r2SCAN predicts that Nb4CrSi3 in I4/mcm, #140 has a high-frequency edge of the phonon DOS of 470 cm⁻¹, a mean phonon frequency of 246 cm⁻¹, a Debye temperature θD from the average phonon frequency of 472 K, a width of the widest forbidden frequency range between phonon bands of 20 cm⁻¹, a ZPE of 45.8 meV atom⁻¹ and a cv at 298 K of 0.346 J/g·K.
r2SCAN+U and HSE06 predicts that Co2VO3(PO4) in Cm, #8 (remark: signs depend on the cell's orientation) has a piezoelectric coefficient d11 of 15.5 pC/N, a piezoelectric coefficient d12 of -3.9 pC/N, a piezoelectric coefficient d13 of -4.8 pC/N, a piezoelectric coefficient d15 of -21.0 pC/N, a piezoelectric coefficient d24 of 3.7 pC/N and a piezoelectric coefficient d26 of 13.1 pC/N.
HSE06 + spin-orbit coupling gives mobile holes (h⁺) in Ti(PO4)F in C2/c, #15 a (S²σ/τ)_max at T = 300 K of 16 ×10¹⁰ W/(m K² s), a (S²σ/τ)_max at T = 600 K of 23 ×10¹⁰ W/(m K² s) and a (S²σ/τ)_max at T = 900 K of 28 ×10¹⁰ W/(m K² s).
r2SCAN gives CdZnS2 in Cm, #8 an average vibrational frequency of the cadmium atoms of 101 cm⁻¹, an average vibrational frequency of the zinc atoms of 145 cm⁻¹ and an average vibrational frequency of the sulfur atoms of 260 cm⁻¹.
r2SCAN predicts that MgScGaO4 in Imma (at 300 K) has a κL,a of 30 W/(m·K), a lattice thermal conductivity along the b axis of 30 W/(m·K) and a lattice thermal conductivity κl in the c direction of 28 W/(m·K).
r2SCAN predicts that Ag2Cu2O3 in I41/amd (at 600 K) has a phonon thermal conductivity (κph) of 2.7 W/(m·K), a lattice contribution to thermal conductivity in the isotopically pure limit of 2.7 W/(m·K), a lattice thermal conductivity including grain-boundary scattering (100 nm grains) of 2.4 W/(m·K), a thermal diffusivity of the lattice of 0.90 mm²/s, a constant-volume heat capacity of 2.98 MJ/(m³ K) and a heat-capacity-weighted anharmonic phonon linewidth as a percentage of frequency of 5.0.
r2SCAN+rVV10 predicts that SnTaF7 in P21/m (remark: has imaginary modes) has a most negative vibrational frequency of the lattice of -38 cm⁻¹, a high-frequency edge of the phonon DOS of 684 cm⁻¹ and a maximum longitudinal phonon frequency at the Gamma point of 684 cm⁻¹.
r2SCAN+U gives FeTiSbO6 in P42nm, #102 (at 300 kelvin) a κL,a of 14 W/(m·K), a lattice thermal conductivity along the b axis of 14 W/(m·K) and a lattice thermal conductivity κl in the c direction of 15 W/(m·K).